First-principles data

Crystal	Case	Theory	Remark	Adsorption energy (negative if bound) [eV]
AlMe2Cl on the (110) face of bare InP	associative (non-dissociative) adsorption at 0.68 nm⁻²	RPA+rSE@PBEsol//r2SCAN+rVV10	not checked against measurements; counts from the monomer, though the vapour can be largely dimers	-1.78
PF3 adsorbed on Mo(110) precovered with 3.4 I per nm²	1.75 nm² cell	rev-vdW-DF2	this method missed its lab check on clean surfaces	-1.62